DFT results

With PBEsol, we obtain for Sc4ZnS2 in Cmcm an E_f of -1.28 eV/atom.

Calculations on AgTaWO6 in R3, #146 with r²SCAN+rVV10 yield a computed direct band gap of 2.06 eV.

Calculations on Ga2Sn3Bi2 in Pnnm, #58 with r²SCAN+rVV10 yield a mass per unit volume of 8.15 g cm⁻³, a decomposition energy ΔEd (compound minus competing phases) of 172 meV/atom, a cohesion energy of 2.91 eV/atom and an electronic density of states at the Fermi level N(EF) of 0.40 per eV per atom.

With r²SCAN, with independent particles, we obtain for La2Pt3Ge in R-3m a film extinction coefficient at 365 nm of 2.08 and a Re(ñ) of the film at 365 nm of 2.44.

Calculations on the (12-32) surface of Li2Pr2Cu15 in R-3m with r2SCAN yield a surface formation energy of 1.33 J/m2.

Calculations on antifluorite K2Te with r²SCAN, of the electrons alone, at long wavelengths yield a birefringence of 0.000 and an index of refraction (n) of 1.800.

Calculations on ThCu2In in Fm-3m, #225 with r2SCAN yield an E_f of -0.27 eV/atom.

With r²SCAN+rVV10, from the optical spectrum, we obtain for ordered FeGe0.5Si0.5 in P4/mmm, #123 an intraband plasma energy ħω_p of 3.78 eV.

With r2SCAN, we obtain for Co2N in Pnnm, #58 (remark: only rough, in a semimetal) a ratio of the second-largest to the largest principal plasma energy of 0.86.

Calculations on Y3CrO6 in R-3, #148 with r2SCAN yield a K0 of 161 GPa.

Calculations on SrSn3Se4 in Pm-3m with r²SCAN+rVV10 yield a K0 of 53 GPa.

With r2SCAN, we obtain for ordered CuGa0.5Al0.5SeS in C2, #5 a K0 of 78 GPa.

With r²SCAN with the coupling to phonons, we obtain for Nd3As2Se in Immm, #71 a γ (r2SCAN, with SOC correction if any) of 4.65 mJ/(mol K²).

Calculations on a (100) slab of WMoB in Fmmm, #69 with PBEsol yield a work function φ of 5.06 eV.

Calculations on NaAcS2 in R-3m, #166 with HSE06 yield an E_f of -2.01 eV/atom.

Calculations on wolframite-type InTaO4 (temperature: 300, mass of: In, mass: 45.0) with Boltzmann equation in r²SCAN, with In's mass set to 45 yield a share of κ_lat due to interband phonon tunnelling at 300 K (r2SCAN, Boltzmann equation, mass substitution on one element) of 3.00 %, a Γ_4ph/Γ_total of heat-carrying phonons at 300 K (r2SCAN, BTE, mass of one element changed) of 3.0 %, a κ-weighted median phonon MFP at 300 K with mass substitution on one element (Boltzmann transport, r2SCAN meta-GGA) of 60.9 nm, a lattice thermal conductivity along the a axis at 300 K from the Boltzmann transport equation in r2SCAN with the atomic mass of one element changed of 12.14 W/m·K, a b-direction κph at 300 K from the Peierls–Boltzmann equation at the r²SCAN level, with one element assigned a different atomic mass of 9.10 W/m·K and a κL along c at 300 K (r2SCAN BTE, mass of one atomic species changed) of 15.79 W/m·K.